Computed values

| crystal | space group | system | method | atomic volume [Å³/atom] |
|---|---|---|---|---|
| ordered In$_{0.75}$Al$_{0.25}$P$_{0.75}$As$_{0.25}$ | Cm | -1.2% biaxial strain in the (010) plane | CHGNet 0.3.0+D3(BJ) (machine-learned potential) | 24.2 |